First-principles data

non-crystalline In-Ga oxide of metal composition In:Ga = 3:1, O atom (bonded to 2 In and 1 Ga at 1.81 to 2.18 Å), pristine, quenched model 1 by r²SCAN with semicore states (remark: such values missed their lab check; a learned potential made the glass; the sign means little, as η is near 1) → oxygen-17 quadrupolar coupling C_Q 4.63 MHz
gaseous AsOBr3, name: tribromooxoarsenic by binary-encounter-Bethe (BEB) theory on Hartree-Fock orbitals with an ωB97M-V threshold (remark: not checked against measurements) → maximum total electron ionization cross section σ_max 15.1 Å², incident electron energy at maximum ionization cross section 70 eV